Calculated properties

- bare zinc-blende ZnS(110), O atom (bonded to C, and to Zn of the surface) of intact adsorbed acetic acid, coverage = 0.82/nm2: r2SCAN+rVV10 length of the O–C bond 1.23 Å, adsorbate–substrate bond distance d(O–Zn) 2.04 Å, perpendicular height above the outermost heavy atom of the adsorbate-free substrate 1.2 Å
- clean β-Si3N4(0001) slab, O atom (bonded to C; one of 3 alike) of intact adsorbed W(CO)6, coverage = 0.67/nm2: r2SCAN+rVV10 (remark: the surface is metastable, as it has a lower form) length of the O–C bond 1.15 Å, perpendicular height above the outermost heavy atom of the adsorbate-free substrate 4.0 Å
- bare monoclinic ZrO2(-111), O atom (in C9H21O3Ti; bonded to C and Ti) of reacted Ti(OiPr)4 (split into C9H21O3Ti (on O and Zr) and C3H7O (on Zr)), coverage 0.56 per nm²: r2SCAN+rVV10 (remark: other products may be lower) length of the O–C bond 1.42 Å, length of the O–Ti bond 1.79 Å, perpendicular height above the outermost heavy atom of the adsorbate-free substrate 2.6 Å
- amino-functionalized (001) facet of monoclinic-phase HfO2, carrying 3.8 NH2 bridges and 3.8 OH bridges per nm², O atom (in C7H5CoO2; bonded to C, and to Hf of the surface) of reacted CoCp(CO)2 (turned into C7H7CoNO2 (with NH2 from the slab, on Hf)), coverage = 0.95/nm2: r2SCAN+rVV10 (remark: the surface is metastable, as it has a lower form; other products may be lower) length of the O–C bond 1.18 Å, adsorbate–substrate bond distance d(O–Hf) 2.41 Å, perpendicular height above the outermost heavy atom of the adsorbate-free substrate 0.9 Å
- non-crystalline Al2O3 carrying 7.2 OH per nm² of surface, O atom (bonded to C and Hf, and to Al of the surface) of intact adsorbed Hf(OEt)4, coverage = 0.45/nm2: r2SCAN+rVV10 (remark: one small patch, and a learned potential made the glass; the surface is metastable, as it has a lower form; a bond of the surface opens) length of the O–C bond 1.43 Å, length of the O–Hf bond 2.24 Å, adsorbate–substrate bond distance d(O–Al) 1.84 Å, perpendicular height above the outermost heavy atom of the adsorbate-free substrate -0.1 Å
- Ru(0001)-p(2×2)-O (θ = 1/4, hcp sites), O atom (bonded to C, and to Ru of the surface; one of 3 alike) of intact adsorbed Co(CO)3(NO), coverage = 0.99/nm2: r2SCAN+rVV10 length of the O–C bond 1.23 Å, adsorbate–substrate bond distance d(O–Ru) 2.18 Å, perpendicular height above the outermost heavy atom of the adsorbate-free substrate 0.9 Å